DFT results

formula & case & theory & remark & C$_Q$(¹¹⁵In) [MHz] & spin density integrated over the atom's Voronoi cell [electrons] \\
\hline
bixbyite indium oxide & P$_{\mathrm{O}}$ defect, charge +2, spin 1/2, about C1 symmetry, nucleus: In with 5 O at 2.09 to 2.22 Å and 1 P at 2.64 Å, 2.64 Å from the atom with the most spin & DD-PBE0 on HSE06 geometries & this charge is never the stable one & 132 & 0.029 \\